Calculations on tetragonal Cu₆PtNi (I4mm, tetragonal) (1 + 1 superlattice) with PBEsol yield a heat of formation of -0.06 eV atom⁻¹.